We ran vdW-DF-cx on SrMgAg2Si2 (P-3m1) and found that its formation energy per atom is -0.28 eV per atom.
We ran BEEF-vdW on LaRuSi (P4/nmm) and found that its formation energy per atom is -0.78 eV per atom.